Simulation summary

V2Se3SN6Cl4 (No. 1) | r²SCAN+D3(BJ) | energy of mixing from VS2N3Cl2 and VSe2N3Cl2 in the P-1 structure -8.029 meV/atom